Simulation summary

* Ba5Se4S [Immm], interstitial Ba: r2SCAN+rVV10 with HSE06 band edges (remark: further charges may be stable) (2+/+) charge transition level above the VBM 2.61 eV, (2+/+) charge transition level below the CBM 0.23 eV, (+/0) charge transition level above the VBM 2.82 eV, donor ionization energy (+/0) 0.02 eV
* α-aluminum oxide, nearest-neighbor La_Al–Zn_Al pair: HSE06 (remark: La_Al–Zn_Al(+3) may not be converged; the host may rearrange around La_Al–Zn_Al(+3); another spin is within 0.1 eV) net spin moment at charge +3 4 μ_B
* Bi1 Mg1 O5 V1 [P21/c, No. 14], (010) face, outermost layer O, subsurface O, from the bulk band edges: r²SCAN E_vac − E_CBM 4.70 eV
* orthorhombic cadmium diphosphide, O_P defect, site 4a at 0.01 0.73 0.15: DD-RSH-CAM (+/-) charge transition level above the VBM 1.19 eV, (+/-) charge transition level below the CBM 0.98 eV
* Ag3 F8 Pd1 [R-3m, No. 166], (01-12) face, outermost layer F, subsurface 2 F: r²SCAN work function φ 8.22 eV
* yttrium metaborate [Ibam, No. 72], (011) face, outermost layer O, subsurface O and B, from the bulk band edges: HSE06 ionisation energy 8.90 eV
* baddeleyite-type hafnia, nearest-neighbor Ba_Hf–Ca_Hf pair: PBE0 (remark: the host may rearrange around Ba_Hf–Ca_Hf(0); the host may rearrange around Ba_Hf(0); the host may rearrange around Ca_Hf(0)) binding energy (positive = bound) for (Ba_Hf–Ca_Hf)× formed from Ba_Hf× + Ca_Hf× 1.71 eV
* Ag1 In2 P1 Se2 [I-4m2, No. 119], Se_P defect, in the growth that favours it most: r2SCAN+rVV10 with HSE06 band edges formation energy E_f of the defect with charge +1 for a Fermi level at the top of the valence band -0.44 eV, formation energy E_f of the defect with charge 0 for a Fermi level at the top of the valence band 0.41 eV
* molybdenite (molybdenum disulphide) [P63/mmc, No. 194], B_Mo defect: r2SCAN+rVV10 with HSE06 band edges (remark: further charges may be stable) number of unpaired electrons in the 0 charge state 1
* Hg1 Sn1 Sr1 [P63mc, No. 186], (10-12) face, outermost layer Hg, subsurface Sn and 2 Sr and, on the other side, outermost layer Sn, subsurface Hg and 2 Sr: r²SCAN mean specific surface energy 0.61 J m-2, average tensile surface stress (τ11 + τ22)/2 0.5 N/m
* beta-Si3N4 [P63/m], vacancy of Si next to interstitial O: HSE06 (remark: the host may rearrange around v_Si–O_i(-5); v_Si–O_i(-5) may not be converged; v_Si–O_i can rearrange into a lower defect; v_Si can rearrange into a lower defect; the host may rearrange around O_i(-2)) binding energy (positive = bound) for (v_Si–O_i)′′′′′ formed from v_Si′′′ + O_i′′ -1.02 eV
* Ag3 N1 O3 Se1 [R3c, No. 161], H_i defect, in equilibrium with the phases into which the crystal would decompose: r2SCAN with HSE06 band edges (remark: further charges may be stable) midgap formation energy 0.96 eV